1. Dion–Jacobson CsNdTa₂O₇ (P4/mmm): r2SCAN electron density of states mass 1.2 m_e, effective density of conduction states at 300 K 3.2e+19 per cm³, distance to the next conduction band 0.18 eV, hole mass 2.7 m_e, hole density of states mass 4.8 m_e, effective density of valence states at 300 K 2.7e+20 per cm³
2. NH₄LuP₂O₇ (P2₁/c): r2SCAN electron density of states mass 0.54 m_e, effective density of conduction states at 300 K 1e+19 per cm³, distance to the next conduction band 1.11 eV, hole mass 18 m_e, hole density of states mass 14 m_e, effective density of valence states at 300 K 1.4e+21 per cm³